First-principles data

Compound; Symmetry; System; Functional; Remark; Result; measured
In4Se3S; Pm; -; DFT-PBEsol; -; "mean distance from S to its 3 nearest neighbours 2.573 Å; mean distance from Se to its 3 nearest neighbours 2.683 Å"; -
Ga3Al2As5; R3m; Sn-for-As substitution (site 2 of 5), 20% Sn substitution; DFT-PBEsol; -; calculated gap between filled and empty levels 0.000 eV; -
MgPbS2; Pmmn; (010) facet, 14.2 Å slab; HSE06@PBE; -; ionization potential 4.96 eV; -
Ba2CuO2Te; P4/mmm; neutral missing O atom, 24 atoms/cell; DFT-PBE; doubtful; density of states within about 0.4 eV of the Fermi level 0.283 states/eV per atom; -
Y4HfTi2SnO14; C2/m; -; DFT-r2SCAN; -; formation energy -3.56 eV/atom; -
Ta4SeS; -; Br substituting for S in a sheet, 1 in 4; DFT-PBE; -; "lattice constant a 3.349 Å; height between the outermost atoms 8.392 Å; mean distance from the doped site to its 5 nearest neighbours 3.205 Å; change in area per atom -0.746 %"; -
HfZr2GeO8; Pm; Nb-for-Zr substitution (site 1 of 2), substitution level 1/4; DFT-PBEsol; -; "lattice constant a 6.278 Å; lattice constant b 3.913 Å; lattice constant c 9.344 Å; mean distance from the doped site to its 5 nearest neighbours 1.977 Å; change in volume per atom -1.202 %"; -
Sc4GaAl3N8; Pm; neutral N vacancy (next to 2 Ga and 4 Sc), 32-atom cell; DFT-PBEsol; -; "calculated widest gap near the Fermi level 0.439 eV; calculated gap between filled and empty levels 0.000 eV"; -
Ir2PdZnB2; Cc; -; PET-MAD-S 1.6 (machine-learned potential); -; volume 12.3 Å³/atom; -
HfSSe; C2/m; 2D sheet, 3-layer slab; DFT (LDA); -; hole mass (harmonic mean over directions) 0.189 m_e; -
TaNb2CN2; Immm; neutral missing Nb atom, 30-atom simulation cell, with respect to the elemental phases; optB88-vdW; doubtful: it includes the strain energy of another functional's geometry; formation energy 0.67 eV; -
Ga4Se3S; P3m1; neutral Ga-on-Se antisite defect (site 1 of 3), 32 atoms/cell; LAK; doubtful: the moment doesn't fit the electron count, so bands are partly filled on this k-mesh; calculated gap between filled and empty levels 0.000 eV; -
GeSiO4; C2; Ga-for-Si substitution, substitution level 1/6; DFT-PBEsol; -; "net spin moment of the cell 1 μB; largest spin moment on one atom 0.161 μB"; -
Bi2Sb2Se3Te3; Cm; 2D sheet, 1 monolayer; r2SCAN+rVV10; doubtful; ionization potential 5.79 eV; -
HfNbS4; P-3m1; neutral S vacancy (next to 3 Nb), 24-atom cell, from the pure elements; PBE+D3(BJ); -; formation energy 2.70 eV; -
InGaSe2; P3m1; sheet, 1 layer; DFT-HSE06; doubtful; electron affinity 4.05 eV; -
MgZn4S5; Imm2; -; DFT-r2SCAN; -; "lattice constant a 3.845 Å; lattice constant b 19.27 Å; lattice constant c 5.443 Å; density 3.674 g/cm³; mean distance to the nearest neighbour 2.345 Å; shortest distance between two atoms 2.334 Å"; -
Hf4Co7Ge6; Im-3m; -; DFT-PBEsol; -; density of states within about 0.4 eV of the Fermi level 0.448 states/eV per atom; -
NaLiSc2F8; P2/m; -; SevenNet-0 (machine-learned potential); -; elastic Debye temperature 328.6 K; -
Sb2SSeI2; Pmn21; Mg substituting for Sb (3-fold site), 1 in 8; PBE+D3(BJ); -; "lattice constant a 4.013 Å; lattice constant b 8.671 Å; lattice constant c 10.26 Å; mean distance from the doped site to its 3 nearest neighbours 2.593 Å; change in volume per atom -0.337 %"; -
reidite (ZrSiO4); I41/a; (001) surface, 8.0 Å film; PET-OMAD-S+D3(BJ) (machine-learned potential); -; surface energy 1.47 J/m2; -
yttrium orthoniobate; P2/c; W-for-Nb substitution, substitution level 1/4; DFT-PBEsol; -; "lattice constant a 5.093 Å; lattice constant b 5.412 Å; lattice constant c 5.272 Å; mean distance from the doped site to its 4 nearest neighbours 1.906 Å; change in volume per atom 0.142 %"; -
NaPb; P4/mmm; -; DFT-r2SCAN; -; "density of states within about 0.2 eV of the Fermi level 0.427 states/eV per atom; mean Fermi velocity 11.14 10⁵ m/s"; -
Al3Ga5Te2Se2S4; -; 2D sheet; DFT-PBE; -; "mean distance to the nearest neighbour 2.400 Å; height between the outermost atoms 5.098 Å; lattice constant a 7.612 Å; lattice constant b 13.09 Å; mean distance from Al to its 4 nearest neighbours 2.479 Å; mean distance from Ga to its 4 nearest neighbours 2.488 Å"; -
LiAuO; Cmme; neutral missing O atom, 24-atom simulation cell, with respect to the elemental phases; MACE-MPA-0 (machine-learned potential); -; formation energy 2.41 eV; -
zirconium titanate; I-4m2; -; SevenNet-0 (machine-learned potential); -; volume 13.4 Å³/atom; -
Nb2O5; Pmmn; (010) surface, 19.3 Å film; r2SCAN+D3(BJ); -; ionization potential 6.08 eV; Nb2O5 (phase not stated): ionisation energy 7.79 eV
Si2CGe; R3m; neutral Ge-on-C antisite, under +0.5% of biaxial strain in the (0001) plane (on the ordered crystal's own axes), 28-atom cell; DFT-PBE; -; "mean outward shift of the defect site's first shell of neighbours 0.342 Å; largest shift of a host atom 0.401 Å"; -
SnGeSi4O12; C2; -; rigid-ion Morse (force field); -; bulk modulus 30 GPa; -
InGaAlN3; P21; (100) surface, 9.8 Å film; DFT-r2SCAN; -; calculated smallest direct gap 1.706 eV; -
In3AlP4; P-42m; Pb substituting for Al, under -2.4% of biaxial strain in the (001) plane, 1 in 4; DFT (LDA); doubtful: it includes the strain energy of another functional's geometry; substitution energy 2.55 eV; -
SiGe2C; P-4m2; In-for-Si substitution, substitution level 1/8; DFT-PBEsol; -; "lattice constant a 3.553 Å; lattice constant c 5.276 Å; mean distance from the doped site to its 4 nearest neighbours 2.498 Å; change in volume per atom 1.400 %"; -